DFT results

beta-silicon nitride, (P(Si)–B(Si)) defect complex, charge -1, spin 1/2, about C1 symmetry, nucleus: N with 1 P at 1.72 Å and 2 Si at 1.74 to 1.75 Å, 1.72 Å from the atom with the most spin; HSE06 (remark: this charge is never the stable one); ¹⁴N A-tensor eigenvalue of smallest magnitude: 23.5 MHz; ¹⁴N A-tensor eigenvalue of intermediate magnitude: 23.5 MHz; principal ¹⁴N hyperfine coupling constant of largest magnitude: 32.9 MHz; core-polarization contribution to the ¹⁴N isotropic hyperfine coupling constant: -2.33 MHz
2H-aluminum nitride, (V(Al)–O(N)) defect complex, charge 0, spin 1, about Cs symmetry, nucleus: N with 3 Al at 1.82 to 1.83 Å, 3.36 Å from the atom with the most spin; HSE06; ¹⁴N A-tensor eigenvalue of smallest magnitude: 4.11 MHz; ¹⁴N A-tensor eigenvalue of intermediate magnitude: 4.57 MHz; principal ¹⁴N hyperfine coupling constant of largest magnitude: 21.7 MHz; core-polarization contribution to the ¹⁴N isotropic hyperfine coupling constant: -5.89 MHz
wurtzite GaN (P63mc), vacancy of N, charge +2, spin 1/2, about C3v symmetry, nucleus: N with 4 Ga at 1.89 to 1.98 Å, 1.89 Å from the atom with the most spin, mean of 6 alike; HSE06 (remark: this charge is never the stable one); ¹⁴N A-tensor eigenvalue of smallest magnitude: 2.40 MHz; ¹⁴N A-tensor eigenvalue of intermediate magnitude: 2.43 MHz; principal ¹⁴N hyperfine coupling constant of largest magnitude: 6.27 MHz; core-polarization contribution to the ¹⁴N isotropic hyperfine coupling constant: -1.15 MHz
Si2N2O (Cmc21), Al on Si's site next to interstitial H, charge -1, spin 1/2, about C1 symmetry, nucleus: N with 3 Si at 1.71 to 1.74 Å, 2.55 Å from the atom with the most spin; HSE06 (remark: this charge is never the stable one); ¹⁴N A-tensor eigenvalue of smallest magnitude: 4.25 MHz; ¹⁴N A-tensor eigenvalue of intermediate magnitude: 4.26 MHz; principal ¹⁴N hyperfine coupling constant of largest magnitude: 10.0 MHz; core-polarization contribution to the ¹⁴N isotropic hyperfine coupling constant: -1.65 MHz
boron nitride (F-43m), H(i) center, charge 0, spin 1/2, about C3v symmetry, nucleus: N with 1 H at 1.05 Å and 3 B at 1.52 Å, 2.36 Å from the atom with the most spin; HSE06; ¹⁴N A-tensor eigenvalue of smallest magnitude: 48.0 MHz; ¹⁴N A-tensor eigenvalue of intermediate magnitude: 48.0 MHz; principal ¹⁴N hyperfine coupling constant of largest magnitude: 79.9 MHz; core-polarization contribution to the ¹⁴N isotropic hyperfine coupling constant: -10.0 MHz